Simulation summary

Ti₃O₄ in I4₁/a / r2SCAN+U / largest atomic magnetic moment: 1.24 μB / Js: 0.00 T / min(E_non-FM) − EFM: -5 meV per magnetic atom
FePdCl₆ in C2 / r2SCAN+U / largest atomic magnetic moment: 4.03 μB / Js: 0.00 T / min(E_non-FM) − EFM: -4 meV per magnetic atom